r2SCAN+rVV10 on rescaled rev-vdW-DF2 geometries predicts that As in place of one Ru atom 0.3 Å below the Ru(10-11) surface (remark: the same calculation in rev-vdW-DF2 missed its lab check on pure metals) has a substitution energy (As taken from gaseous AsH3 minus 3/2 H2, Ru returned to solid Ru) of -2.11 eV and a segregation energy (from the like site 4.4 Å deep, negative if this site is favored) of -2.25 eV.